Simulation summary

Formula & Symmetry & Case & Method & Remark & Result \\
\hline
HfVAl$_2$ & P4/mmm, No. 123 & neutral carbon in an interstitial position, 32-atom cell, μ$_i$ = μ$_i$(pure element) & PET-OMat-S (machine-learned potential) & - & defect formation enthalpy ΔH$_f$ 0.0 eV \\
Mg5PdIn2 & I4/mmm & - & PET-OMAD-S (machine-learned potential) & - & mean atomic volume 20 Å^3/atom \\
La$_2$Pd$_5$Si$_2$ & P4/mmm, No. 123 & neutral palladium monovacancy (12-fold site), 36-site supercell & r2SCAN & - & average DOS within approximately ±0.4 eV of the Fermi level 0.443 states/eV per atom \\
La3CoAl3Sn2 & P31m & neutral Co-on-La antisite, 27-atom cell & optB88-vdW & - & average DOS within approximately ±0.4 eV of the Fermi level 0.622 states/eV per atom; electron spin polarization in an energy window around E$_F$ -9.42 %; net magnetic moment of the simulation cell (spin only) 2.035 Bohr magnetons; largest on-site spin moment 1.529 Bohr magnetons \\
Ca$_4$Al$_3$Si & Pmm2, No. 25 & neutral antisite aluminum on the silicon sublattice, 32-atom cell, μ$_i$ = μ$_i$(pure element) & MACE-MPA-0 (machine-learned potential) & - & defect formation enthalpy ΔH$_f$ 0.8 eV \\
KNa$_2$BO$_3$ & Pmmn, No. 59 & - & HISS & - & calculated largest eigenvalue gap in the neighborhood of the Fermi level 5.627 eV; calculated gap between the highest occupied and lowest unoccupied levels 5.627 eV \\
(100)-oriented ZrAg$_5$ surface & C2/m, No. 12 & 13.1 Å thick film & PBEsol & - & surface energy per unit area 1.3 J/m^2 \\
(010)-oriented La$_2$AgF$_8$ surface & C2/m, No. 12 & 11.3 Å thick film & r2SCAN & - & average DOS within approximately ±0.2 eV of the Fermi level 0.436 states/eV per atom \\
MgNi$_3$ & P$\bar{4}$m2, No. 115 & - & r2SCAN & - & average DOS within approximately ±0.4 eV of the Fermi level 1.088 states/eV per atom \\
CuNi5Te8 & I-4m2 & neutral Ni vacancy (4-fold site), 28-atom cell & r2SCAN & - & mean outward relaxation of the nearest neighbours around the defect 0.068 Å; displacement d$_{max}$ of the most displaced host atom 0.069 Å \\
(001)-oriented Zr$_4$Al surface & I4/m, No. 87 & 4.2 Å thick film & PET-OMAD-S (machine-learned potential) & - & surface energy per unit area 1.4 J/m^2 \\
Pb$_3$S$_2$Se & Immm, No. 71 & - & HSE06 & - & a-axis length 4.265 Å; length of lattice vector b 6.044 Å; lattice constant c 12.81 Å; density ρ 7.692 g cm⁻³; average nearest-neighbor distance 2.987 Å; shortest interatomic distance 2.974 Å \\
GaAl$_2$AsSb$_2$ & P3m1, No. 156 & substitutional sulfur on the arsenic site (next to 4 Al), substituted fraction x = 1/8 & optB86b-vdW & doubtful & net magnetic moment of the simulation cell (spin only) 0.334 Bohr magnetons; largest on-site spin moment 0.010 Bohr magnetons \\
(010)-oriented ordered K$_{0.5}$Na$_{0.5}$TlO surface & Cm, No. 8 & 5.3 Å thick film & HSE06 & - & calculated electronic band gap 1.5 eV \\
(100)-oriented Mg$_6$CuZn surface & I4/mmm, No. 139 & 6.6 Å thick film & PBEsol & - & surface energy per unit area 0.8 J/m^2 \\
LaAgInGa & F-43m & (110) surface, 12.6 Å film & PBEsol & - & work function φ 3.7 eV \\
ordered TiRu$_2$Sn$_{0.75}$Ge$_{0.25}$ & Pm$\bar{3}$m, No. 221 & - & PET-MAD-S 1.6 (machine-learned potential) & - & ΔH$_f$ -0.7 eV/atom \\
HfCoPdIn & F$\bar{4}$3m, No. 216 & substitutional copper on the palladium site, substituted fraction x = 1/8 & TM & doubtful: the average over energy may be far from the value at the Fermi level itself, and can even change the other way & electron spin polarization in an energy window around E$_F$ -10.91 % \\
Al$_3$N$_2$As & P6$_3$mc, No. 186 & substitutional zinc on the aluminum site (next to 4 N), substituted fraction x = 1/24 & LDA+SOC & - & average DOS within approximately ±0.4 eV of the Fermi level 0.123 states/eV per atom \\
SnSi3CGe3 & R3m & (11-20) surface, 7.6 Å film & PET-OMat-S (machine-learned potential) & - & surface energy per unit area 1.1 J/m^2 \\
Fe2Co3Ni2 & C2/m & (100) surface, 7.7 Å film & PBEsol & - & surface energy per unit area 2.9 J/m^2 \\
Ti$_3$Ge & Pm$\bar{3}$n, No. 223 & substitutional zinc on the germanium site, substituted fraction x = 1/8 & r2SCAN & - & a-axis length 5.034 Å; average distance from the impurity site to the 12 nearest atoms 2.828 Å; relative variation of the volume per atom 0.060 % \\
Ag$_2$CrO$_2$ & - & thin film exposing the (10$\bar{1}$0) face, t ≈ 10 Å, outermost Ag atoms replaced with Na & HSE06 & - & work function φ 3.2 eV \\
La$_3$PAs$_2$ & Immm, No. 71 & - & r2SCAN & - & ΔH$_f$ -1.8 eV/atom \\
UCdO4 & R-3m & Tl substituting for Cd, 1 in 4 & PBEsol+U+D4 & - & net magnetic moment of the simulation cell (spin only) 1 Bohr magnetons; largest on-site spin moment 0.173 Bohr magnetons \\
(11$\bar{2}$0)-oriented TaNi$_2$P$_2$ surface & P$\bar{3}$m1, No. 164 & 14.6 Å thick film & r2SCAN & - & average DOS within approximately ±0.2 eV of the Fermi level 0.529 states/eV per atom \\
(110)-oriented Mg$_4$NbRh$_5$ surface & P4/mmm, No. 123 & 8.8 Å thick film & r2SCAN & - & average nearest-neighbor distance 2.616 Å; separation of the film's two opposite outermost atomic planes 6.966 Å; shortest interatomic distance 2.507 Å \\
ErVO4 & I41/a & (001) surface, 5.5 Å film & PBEsol & - & surface energy per unit area 0.7 J/m^2 \\
SrTi$_4$O$_8$ & R$\bar{3}$m, No. 166 & substitutional yttrium on the strontium site, substituted fraction x = 1/4 & HISS+SOC & - & average DOS within approximately ±0.4 eV of the Fermi level 0.187 states/eV per atom \\
(001)-oriented BaPd$_8$P$_2$ surface & C2/m, No. 12 & 7.5 Å thick film & HSE06 & - & average DOS within approximately ±0.2 eV of the Fermi level 0.332 states/eV per atom \\
Ca$_2$PdCuAl$_4$ & Amm2, No. 38 & - & r2SCAN & - & ΔH$_f$ -0.5 eV/atom \\
LaRh$_2$NiGa$_4$ & R$\bar{3}$m, No. 166 & neutral lanthanum monovacancy, 32-site supercell & r2SCAN & - & mean outward relaxation of the nearest neighbours around the defect -0.050 Å; displacement d$_{max}$ of the most displaced host atom 0.190 Å \\